Calculated properties

rev-vdW-DF2 on r2SCAN+rVV10 geometries run on amorphous SiO2 (low density), one Ar atom (remark: not checked against measurements; the glass is a bond-switching model) finished: solution energy at the lowest site (from the free gas, negative if bound, median over 5 cells) = -0.21 eV
r2SCAN run on the Σ13 (320)[001] symmetric tilt grain boundary in bcc Nb (remark: this method missed its lab check) finished: grain boundary energy = 0.923 J/m², excess volume per area = 0.16 Å
ωB97X-D3(BJ) run on gaseous La(SiH3)3⁺, doublet, rearranged, cation of: tris(silyl)lanthanum finished: Hirshfeld charge on the La atom = 0.89 e, Hirshfeld spin population on the La atom = 0.63
LAK + Boltzmann transport with a constant mean free path run on PdPb2 (I4/mcm, no. 140), crystal structure from r2SCAN (remark: not checked against measurements) finished: transverse orbital magnetoresistance Δρ/ρ (averaged over three axes, with field times mean free path at 100 T nm) = 2.9 %, transverse orbital magnetoresistance Δρ/ρ (averaged over three axes, with field times mean free path at 1000 T nm) = 62 %, longitudinal orbital magnetoresistance Δρ/ρ (averaged over three axes, with field times mean free path at 100 T nm) = 1.8 %, longitudinal orbital magnetoresistance Δρ/ρ (averaged over three axes, with field times mean free path at 1000 T nm) = 27 %
r2SCAN run on Pd2Si (P-62m, no. 189), O interstitial migration, O at the maximum of the energy profile for [001] diffusion, neighboring 1 Si finished: Bader charge of O = -1.39 e, Bader volume of O = 10.4 Å³
PBE0-D3(BJ)/SMD//B3LYP-D4 run on reaction in water of the NH2O⁻ anion with the silicon nitride model compound Si(NHSiH3)2(OH)-NHSiH3 to break the Si–N bond, 3 additional explicit water molecules, 1 M etchant, associative mechanism (remark: this method missed its lab check; the change with temperature is unreliable; ωB97M-V's Si-N barriers are far below those from measured etch rates) finished: log10 of the Eyring rate per bond in s⁻¹ (80 °C, 1 mol/L of etchant) = 3.7
rev-vdW-DF2 run on Al(CH3)3Br adsorbed on Al-terminated γ-TiAl(110) finished: shortest bond from adsorbate Br to surface Al = 2.53 Å, shortest bond from adsorbate C to surface Al = 2.46 Å, Al-Br bond length within the adsorbate = 2.61 Å, longest Al-C bond length within the adsorbate = 2.05 Å
r2SCAN+rVV10 run on perovskite BaTiO3 with 3 Ca for Ba in 8 formula units, one quasi-random cell, stress-free, space group Pmm2, pseudocubic axes a ≤ b ≤ c (remark: not checked against measurements; the perovskite cell's tilts and polarity may come from its cation order) finished: mean bond angle at the anions that join octahedra = 170.9 degrees